wz-Zn0.67Mg0.33O with In and compensating vacancies on 4.17% and 2.08% of the cation lattice sites, respectively, fully relaxed, single Zn29Mg16In2O48 SQS; DFT (PBEsol) (remark: not checked against measurements); longitudinal sound speed along c at open circuit 6.24 km/s